Calculated properties

Calculations on ScTa$_{2}$C$_{3}$ [P-3m1, #164] with r²SCAN yield a net magnetization of 0.00 Bohr magnetons per atom.

With r²SCAN, we obtain for Sr$_{2}$LaAu$_{6}$ [P6/mmm, #191] a net magnetization of 0.00 Bohr magnetons per atom.

With r²SCAN, we obtain for CaCd(CO3)2 [R-3] a net magnetization of 0.00 Bohr magnetons per atom.

With r²SCAN, we obtain for Er$_{11}$Co$_{4}$Al$_{9}$ [Cmmm, #65] (remark: 4f moments left out; the magnetic order is undecided) a net magnetization of 0.00 Bohr magnetons per atom.

Calculations on Rb$_{2}$LaNb$_{2}$O$_{7}$Cl [P4/mmm, #123] with PBE0 yield a net magnetization of 0.00 Bohr magnetons per atom.

Calculations on GaSiO$_{3}$ [I4$_{1}$/a, #88] with r²SCAN yield a net magnetization of 0.00 Bohr magnetons per atom.

With r²SCAN, we obtain for MgNi4Ga3 [R-3m] a net magnetization of 0.00 Bohr magnetons per atom.

Calculations on orthorhombic CaTiO3 [Pnma] with r²SCAN yield a net magnetization of 0.00 Bohr magnetons per atom.

Calculations on ordered ZnSe$_{0.75}$S$_{0.25}$ [R3m, #160] with r²SCAN yield a net magnetization of 0.00 Bohr magnetons per atom.

Calculations on Zr$_{6}$Ti$_{4}$Al$_{3}$Sb$_{3}$ [P-62m, #189] with r²SCAN yield a net magnetization of 0.00 Bohr magnetons per atom.

With r²SCAN, we obtain for ordered TiGe$_{0.125}$Si$_{0.875}$ [P-1, #2] a net magnetization of 0.00 Bohr magnetons per atom.

Calculations on TiNb$_{2}$C$_{2}$ [R-3m, #166] with r²SCAN yield a net magnetization of 0.00 Bohr magnetons per atom.

With r²SCAN, we obtain for Sc$_{5}$MoN$_{6}$ [C2/m, #12] a net magnetization of 0.00 Bohr magnetons per atom.

With r²SCAN, we obtain for Y3Rh2Cd3 [P-62m] a net magnetization of 0.00 Bohr magnetons per atom.

Calculations on ZrCu2Zn [Fm-3m] with r²SCAN yield a net magnetization of 0.00 Bohr magnetons per atom.

With r²SCAN, we obtain for CaPt$_{4}$Ga$_{2}$ [P4$_{2}$/mnm, #136] a net magnetization of 0.00 Bohr magnetons per atom.

With r²SCAN, we obtain for calcium orthotellurate [P2$_{1}$/c, #14] a net magnetization of 0.00 Bohr magnetons per atom.

With r²SCAN, we obtain for ScHf [P-6m2] (remark: the magnetic order is undecided) a net magnetization of 0.11 Bohr magnetons per atom.

With r²SCAN, we obtain for Rh2ZrSi [Cmcm] a net magnetization of 0.00 Bohr magnetons per atom.

Calculations on YZr$_{5}$N$_{6}$ [P-3m1, #164] with r²SCAN yield a net magnetization of 0.00 Bohr magnetons per atom.

Calculations on Ti2C [Fd-3m] with r²SCAN yield a net magnetization of 0.00 Bohr magnetons per atom.

Calculations on SiB3 [Imma] with r²SCAN yield a net magnetization of 0.00 Bohr magnetons per atom.

With r²SCAN, we obtain for niobium subcarbide [P4$_{2}$/mnm, #136] a net magnetization of 0.00 Bohr magnetons per atom.

Calculations on YTa$_{2}$N$_{4}$ [Cmcm, #63] with r²SCAN yield a net magnetization of 0.00 Bohr magnetons per atom.

Calculations on Mg2Ir5GeB2 [P4/mbm] with r²SCAN yield a net magnetization of 0.00 Bohr magnetons per atom.

Calculations on Ag2GeTe3 [Imm2] with r2SCAN+rVV10 yield a net magnetization of 0.00 Bohr magnetons per atom.

Calculations on Mn$_{3}$Co$_{4}$Ga [I4/mmm, #139] with r²SCAN yield a net magnetization of 1.52 Bohr magnetons per atom.

Calculations on Ta5Ga2Si [I4/mcm] with r²SCAN yield a net magnetization of 0.00 Bohr magnetons per atom.

With r²SCAN, we obtain for Ca2Ni6P5 [I4/mmm] a net magnetization of 0.00 Bohr magnetons per atom.

Calculations on La$_{8}$PbGe$_{5}$ [I-4, #82] with r²SCAN yield a net magnetization of 0.00 Bohr magnetons per atom.

Calculations on Fe3Ir [P4/mmm] with r²SCAN yield a net magnetization of 2.40 Bohr magnetons per atom.

With r2SCAN+rVV10, we obtain for titanium trisulfide [P2$_{1}$/m, #11] a net magnetization of 0.00 Bohr magnetons per atom.